Calculated properties

Ba3 Fe2 O9 Ru1 (P$\bar{3}$m1), osmium replacing iron, on 1 of 4 sublattice sites by r²SCAN+rVV10 → density of states within about 0.4 eV of the Fermi level 0.274 states/eV per atom, spin polarisation near the Fermi level 32.46 %, net spin moment of the cell 22.57 μB, largest spin moment on one atom 3.930 μB